First-principles data

## monoclinic BaMgTeSe (space group Pm, #6)
r²SCAN+D4 results
harmonic mean of the directional hole effective masses: 0.395 m_e
highest zone-center phonon frequency of the computed cell: 246.3 1/cm

## Cd4S3Te (space group Pm)
DFT (LDA) results
remark: doubtful: the gap is so narrow that the bands may be inverted
harmonic mean of the directional hole effective masses: 0.179 m_e

## monoclinic K2ScBiTe4 (space group P2/m, #10)
DFT-HSE06 results
harmonic mean of the directional hole effective masses: 0.695 m_e

## rhombohedral CaGa2As2O7 (space group R32, #155)
DFT (LDA) results
remark: doubtful
harmonic mean of the directional hole effective masses: 2.664 m_e